Computed values

r²SCAN+rVV10 run on Hg4In5Te (space group C2/m) finished: photon-energy span of the hyperbolic band = 0.00 eV, CIELAB chroma = 4, lightness L* = 91, CIE a* = -2, b* color value (+ yellow, − blue) = 3, lowest of the three principal plasma energies = 5.47 eV
r2SCAN run on BiNbTi2 (space group P42/mmc) finished: photon-energy span of the hyperbolic band = 0.00 eV, CIELAB chroma = 4, lightness L* = 79, CIE a* = 1, b* color value (+ yellow, − blue) = 4, lowest of the three principal plasma energies = 2.94 eV
r²SCAN+rVV10 run on Fe3Ge (space group Pm-3m) finished: photon-energy span of the hyperbolic band = 0.00 eV, CIELAB chroma = 8, lightness L* = 82, CIE a* = -1, b* color value (+ yellow, − blue) = 8, lowest of the three principal plasma energies = 5.40 eV
r²SCAN+rVV10 run on Sr2Au3As (space group Imm2) finished: photon-energy span of the hyperbolic band = 0.38 eV, CIELAB chroma = 7, lightness L* = 73, CIE a* = -5, b* color value (+ yellow, − blue) = -5, lowest of the three principal plasma energies = 0.88 eV